Computed values

Calculations on PtNiSi (100) (I-4m2) (9.7 Å film) with PBEsol yield an average nearest-neighbour interatomic distance of 2.339 Å, a film thickness measured between the outermost atomic centers of 7.878 Å and a smallest interatomic separation of 2.292 Å. Calculations on MoReS2Te2 (110) (Imm2) (10.2 Å film) with PBE yield an average nearest-neighbour interatomic distance of 2.475 Å, a film thickness measured between the outermost atomic centers of 9.398 Å and a smallest interatomic separation of 2.291 Å. With PBE, we obtain for In4NP2As (11-20) (R3m) (8.2 Å film) an average nearest-neighbour interatomic distance of 2.412 Å, a film thickness measured between the outermost atomic centers of 7.203 Å and a smallest interatomic separation of 2.101 Å. With PBE, we obtain for the (010) surface of orthorhombic MgSiN2 (Pna21) (6.5 Å film) an average nearest-neighbour interatomic distance of 1.780 Å, a film thickness measured between the outermost atomic centers of 5.294 Å and a smallest interatomic separation of 1.649 Å. Calculations on a sheet of LaOI (P4/nmm) (1 layer) with PBE+D3(BJ) yield an average nearest-neighbour interatomic distance of 2.755 Å, a separation of the outermost nuclei along the surface normal of 6.208 Å and a unit-cell parameter a of 4.131 Å. With PBE+D3(BJ), we obtain for an ultrathin sheet of WMo3Se2Te6 (Pm) (1 layer) an average nearest-neighbour interatomic distance of 2.663 Å, a separation of the outermost nuclei along the surface normal of 10.58 Å, a unit-cell parameter a of 3.405 Å and a b of 6.191 Å. Calculations on rhombohedral elemental antimony (11-20) (R-3m) (4.4 Å film) with PBE yield an average nearest-neighbour interatomic distance of 2.891 Å, a film thickness measured between the outermost atomic centers of 1.815 Å and a smallest interatomic separation of 2.891 Å. With PBEsol, we obtain for BaFe2P2 (100) (I4/mmm) (7.6 Å film) (remark: doubtful) an average nearest-neighbour interatomic distance of 2.384 Å, a film thickness measured between the outermost atomic centers of 5.855 Å and a smallest interatomic separation of 2.133 Å. Calculations on the (0001) surface of A-type Y2O3 (P-3m1) (5.9 Å film) with PBE yield an average nearest-neighbour interatomic distance of 2.284 Å, a film thickness measured between the outermost atomic centers of 4.244 Å and a smallest interatomic separation of 2.210 Å. With PBE, we obtain for chalcopyrite copper indium selenide (110) (I-42d) (8.3 Å film) an average nearest-neighbour interatomic distance of 2.444 Å, a film thickness measured between the outermost atomic centers of 6.733 Å and a smallest interatomic separation of 2.345 Å. Calculations on the (11-20) surface of Ni2SSe (P-6m2) (7.0 Å film) with PBEsol yield an average nearest-neighbour interatomic distance of 2.225 Å, a film thickness measured between the outermost atomic centers of 6.979 Å and a smallest interatomic separation of 2.180 Å. With PBE, we obtain for RuNiAl2 (110) (P4/mmm) (8.5 Å film) an average nearest-neighbour interatomic distance of 2.506 Å, a film thickness measured between the outermost atomic centers of 6.378 Å and a smallest interatomic separation of 2.447 Å. With rev-vdW-DF2, we obtain for an ultrathin sheet of Sn2Ge2S3Te (Pm) (2 layers) an average nearest-neighbour interatomic distance of 2.573 Å, a separation of the outermost nuclei along the surface normal of 18.88 Å and a mean interlayer distance of 10.83 Å. Calculations on C14 zirconium dialuminide (10-10) (9.2 Å film) with PBE yield an average nearest-neighbour interatomic distance of 2.749 Å, a film thickness measured between the outermost atomic centers of 8.084 Å and a smallest interatomic separation of 2.486 Å. With PBEsol, we obtain for Ti2NbCN2 (001) (Immm) (9.1 Å film) an average nearest-neighbour interatomic distance of 2.079 Å, a film thickness measured between the outermost atomic centers of 7.550 Å and a smallest interatomic separation of 2.020 Å. Calculations on a sheet of MoPI (P63mc) (4 layers) with PBE+D3(BJ) yield an average nearest-neighbour interatomic distance of 2.551 Å, a separation of the outermost nuclei along the surface normal of 22.12 Å and a mean interlayer distance of 6.205 Å. With PBE, we obtain for the (100) surface of In2AlAs3 (I-4m2) (8.5 Å film) an average nearest-neighbour interatomic distance of 2.566 Å, a film thickness measured between the outermost atomic centers of 7.004 Å and a smallest interatomic separation of 2.456 Å. With rev-vdW-DF2, we obtain for a sheet of PbSn2O3 (P21/m) (2 layers) an average nearest-neighbour interatomic distance of 2.207 Å, a separation of the outermost nuclei along the surface normal of 7.468 Å and a mean interlayer distance of 5.010 Å. Calculations on Hg3Zn2Se2Te3 (11-20) (R3m) (8.9 Å film) with PBE yield an average nearest-neighbour interatomic distance of 2.618 Å, a film thickness measured between the outermost atomic centers of 7.665 Å and a smallest interatomic separation of 2.419 Å. With LDA, we obtain for titanium(III) nitride (110) (5.9 Å film) an average nearest-neighbour interatomic distance of 1.985 Å, a film thickness measured between the outermost atomic centers of 4.364 Å and a smallest interatomic separation of 1.949 Å. Calculations on an ultrathin sheet of Sn4TeS3Se4 (P3m1) (2 layers) with r²SCAN+D3(BJ) yield an average nearest-neighbour interatomic distance of 2.658 Å, a separation of the outermost nuclei along the surface normal of 9.729 Å and a mean interlayer distance of 6.297 Å. With PBEsol, we obtain for KAlTi2O6 (110) (Amm2) (4.3 Å film) an average nearest-neighbour interatomic distance of 1.836 Å, a film thickness measured between the outermost atomic centers of 3.423 Å and a smallest interatomic separation of 1.676 Å. Calculations on MoCr2Ge6 (001) (C222) (20.0 Å film) with PBE (remark: doubtful) yield an average nearest-neighbour interatomic distance of 2.534 Å, a film thickness measured between the outermost atomic centers of 18.15 Å and a smallest interatomic separation of 2.393 Å. With PBE, we obtain for CoAuSi2 (100) (Pmn21) (5.3 Å film) an average nearest-neighbour interatomic distance of 2.279 Å, a film thickness measured between the outermost atomic centers of 3.744 Å and a smallest interatomic separation of 2.212 Å.